Calculated properties

O9Pb3Sn2Zr (Pmm2), +1% (001) biaxial strain by DFT (PBEsol) -> theoretical minimum direct band gap 2.031 eV
Al2LaO6Sc (P2_1/c) by PW91 -> theoretical minimum direct band gap 3.589 eV
K2NiF4-type HfO4Sr2, at 4 gigapascals by DFT (PBE) -> theoretical minimum direct band gap 3.848 eV
SiGe (Cm) by HSE06@PBE -> theoretical minimum direct band gap 1.447 eV